- Ga₂S₂Te (Cc), (010) face, slab thickness = 13.9 Å: HSEsol (remark: doubtful: it includes the strain energy of another functional's geometry) surface energy σ 0.6 J/m²
- PbPd₂Sc (Fm-3m), (110) face, slab thickness = 4.7 Å: LDA (remark: doubtful: it includes the strain energy of another functional's geometry) surface energy σ 1.2 J/m²
- Al₃GaInSb₅ (R3m), (11-20) face, slab thickness = 6.6 Å: HSE06 surface energy σ 0.6 J/m²
- AlAgO₂ (I-42d), (110) face, slab thickness = 8.7 Å: r2SCAN surface energy σ 1.5 J/m²
- Sn₃Ni₂RhLa₃ (P-62m), (10-10) face, slab thickness = 6.4 Å: SevenNet-0 (machine-learned potential) surface energy σ 0.8 J/m²
- W₂Ca₂N₅ (C2/m), (001) face, slab thickness = 11.4 Å: rMS-RPBEl (remark: doubtful: it includes the strain energy of another functional's geometry) surface energy σ 0.6 J/m²
- Ag₅Pt₃ (P4/mmm), (110) face, slab thickness = 7.9 Å: PBEsol surface energy σ 1.5 J/m²
- HfAsP (P4/nmm), (100) face, slab thickness = 14.3 Å: HSE06 (remark: doubtful: it includes the strain energy of another functional's geometry) surface energy σ 1.5 J/m²
- CdSnSe₂ (P4/mmm), (110) face, slab thickness = 5.8 Å: MACE-MPA-0 (machine-learned potential) surface energy σ 0.2 J/m²
- CuPt₆Co₅ (Cmmm), (010) face, slab thickness = 17.1 Å: r2SCAN surface energy σ 2.1 J/m²
- AgCu4 (P4/nmm), (110) surface, 7.6 Å film: PBEsol surface energy σ 1.5 J/m²
- ZnZrHfMg (P4mm), (110) face, slab thickness = 10.9 Å: BLYP (remark: doubtful: it includes the strain energy of another functional's geometry) surface energy σ 1.2 J/m²
- AlCr₄Nb₅ (P4/mmm), (110) face, slab thickness = 8.8 Å: HISS (remark: doubtful: it includes the strain energy of another functional's geometry) surface energy σ 2.9 J/m²
- InPS₂Se₂ (C2), (100) face, slab thickness = 8.8 Å: LDA (remark: doubtful: it includes the strain energy of another functional's geometry) surface energy σ 0.4 J/m²
- Al₂Ni (C2/m), (100) face, slab thickness = 12.8 Å: MACE-MPA-0 (machine-learned potential) surface energy σ 1.1 J/m²
- WV₂B₆ (P6/mmm), (10-10) face, slab thickness = 18.1 Å: MACE-MPA-0 (machine-learned potential) surface energy σ 3.0 J/m²